Simulation summary

Q: What does r²SCAN ΔSCF on r²SCAN+rVV10 geometries give for a surface Ni atom (bonded to 6 Al and 4 Ni, and to Zr of the adsorbate; 0.2 Å below the adsorbate-free surface's top heavy atom) beside intact adsorbed ZrCl4 on pristine NiAl(110) (adsorbate coverage of 1.08 per nm²) (remark: its lab check passed, but had no case like this)?
A: The Ni 2p3/2 binding energy (referenced to the Fermi level, calibrated to one measured line) is 853.53 eV, the ΔEB(Ni 2p3/2) relative to the substrate line is 0.66 eV, the initial-state part of BE(Ni 2p3/2) − BE(substrate Ni 2p3/2) is 0.69 eV and the final-state component of the Ni 2p3/2 CLS (referenced to the substrate line) is -0.03 eV.